According to r2SCAN+U, Co1 Li2 O3 (C2/c) has a magnetization M of 0.00 μ_B/atom.
According to r2SCAN+rVV10, In2 Te3 (C2/m) has a magnetization M of 0.00 μ_B/atom.
At the r2SCAN level, B2 Os2 Ru1 (I4/mmm) shows a magnetization M of 0.00 μ_B/atom.
According to r2SCAN, SiAs (P63/mmc) has a magnetization M of 0.00 μ_B/atom.
At the PBE level, Ag1 F8 Ru1 (P2/m) shows a magnetization M of 0.50 μ_B/atom.
At the PBE level, Na2 Sn4 Sr1 (Cmcm) shows a magnetization M of 0.00 μ_B/atom.
According to r2SCAN+U, Cl4 Mn1 Rb1 (P2_1/c) has a magnetization M of 0.67 μ_B/atom.
At the r2SCAN+rVV10 level, Mg4 O18 S5 (P-1) shows a magnetization M of 0.00 μ_B/atom.